Computed values

Within DFT (PBEsol), InScGaAlO<sub>6</sub> (space group R3) (+1.5% [0001] uniaxial strain, lateral dimensions fixed) (remark: doubtful) is found to have an orientationally averaged effective hole mass (harmonic average) of 3.304 mₑ.

MgInAlO<sub>4</sub> (space group Imma) (-1% [001] uniaxial strain) was studied in DFT (PBEsol), where its orientationally averaged effective hole mass (harmonic average) equals 1.370 mₑ, its strain energy E<sub>s</sub> equals 0.560 meV atom⁻¹ and its axial stress under uniaxial loading (tensile positive) equals -1.487 GPa.

KNaNb2O6 (space group R3) was studied in vdW-DF2 (remark: doubtful), where its orientationally averaged effective hole mass (harmonic average) equals 1.852 mₑ.

ordered Sn<sub>0.5</sub>Si<sub>0.5</sub>O<sub>2</sub> (space group C222<sub>1</sub>) was studied in DFT (PBEsol) (remark: doubtful), where its orientationally averaged effective hole mass (harmonic average) equals 3.803 mₑ.

Within DFT (PBE), Pb<sub>3</sub>S<sub>2</sub>Se (space group I4/mmm) (ε<sub>biax</sub> = +1.6% in the (001) plane) is found to have an orientationally averaged effective hole mass (harmonic average) of 0.160 mₑ, a strain energy E<sub>s</sub> of 5.307 meV atom⁻¹ and an average of the two in-plane principal stresses (tension taken as positive) of 1.879 GPa.

Within r2SCAN meta-GGA, PdP<sub>2</sub> (space group C2/c) (ε<sub>biax</sub> = +1.5% in the (001) plane) is found to have an orientationally averaged effective hole mass (harmonic average) of 0.773 mₑ, a strain energy E<sub>s</sub> of 5.040 meV atom⁻¹ and an average of the two in-plane principal stresses (tension taken as positive) of 3.190 GPa.

InGa<sub>4</sub>ScN<sub>6</sub> (space group Cm) was studied in revPBE, where its orientationally averaged effective hole mass (harmonic average) equals 0.546 mₑ.

LaScB<sub>2</sub>O<sub>6</sub> (space group R-3) was studied in vdW-DF-C09 (remark: doubtful), where its orientationally averaged effective hole mass (harmonic average) equals 1.792 mₑ.